hexagonal Mg3 S2 Se1 (space group P63mc)
functional: GGA-PBEsol
V/N: 24 Å3/atom

hexagonal Co1 Hf3 Sb2 Zr3 (space group P-62m)
functional: sX-LDA
theoretical band-gap energy: 0.0 eV

ZrBi (space group P213)
functional: HSE
isotropic Poisson ratio (VRH): 0.261
longitudinal sound velocity vl (polycrystalline): 4.158 km/s
transverse wave speed cT in a polycrystalline solid: 2.363 km/s
θD from elastic constants: 270.7 K

tetragonal Co1 Ir1 Ti6 (space group I4/mmm), +6.75% shear strain between [110] and [001]
functional: MACE-MPA-0 (machine-learned potential)
E(ε) − E(0): 16.55 meV/atom
shear stress σs: 5.075 GPa